compound, space group, method, remark, enthalpy of formation [eV per atom]
Ca2Ag3AuGe2S8, P2, r2SCAN meta-GGA, -, -0.81
SrCuMnGe2, I-4m2, r2SCAN meta-GGA, doubtful: it includes the strain energy of another functional's geometry, -0.44
Mg4SiGe3P2As6, P1, PET-OMAD-S (machine-learned potential), -, -0.26
tetragonal intermetallic TaV5Cr2, I4/mmm, HSE06 hybrid DFT, -, 0.24
In3AlSbAs3, Amm2, PET-OMAD-S (machine-learned potential), -, -0.19
In6AlGaPtO8, F-43m, HSE06 hybrid DFT, -, -1.68
Ta2W2Mo, R-3m, DFT (PBEsol), -, -0.09
monoclinic NiFe2Se4 (nickel iron selenide), C2/m, DFT (PBEsol), -, -0.32
monoclinic Cu4Al2InBS8, C2, PET-OMAD-S (machine-learned potential), -, -0.61
monoclinic intermetallic Ni4Au3In2, C2/m, HSE06 hybrid DFT, -, -0.06
MgCd2ZnSe4, P3m1, r2SCAN meta-GGA, -, -0.94
monoclinic AlBiSe (aluminum bismuth selenide), P2_1/m, DFT-LDA, doubtful: it includes the strain energy of another functional's geometry, -0.39
tetragonal PrCoGe (praseodymium cobalt germanide), P4/nmm, DFT (PBEsol), -, -0.61
rhombohedral intermetallic YSc3Ni4, R-3m, r2SCAN meta-GGA, -, -0.43
tetragonal ScPd4As2 (scandium palladium arsenide), P4_2/mnm, DFT-LDA, doubtful: it includes the strain energy of another functional's geometry, -0.59
hexagonal HfMo2N3 (hafnium molybdenum nitride), P6_322, PET-OMat-S (machine-learned potential), -, -0.82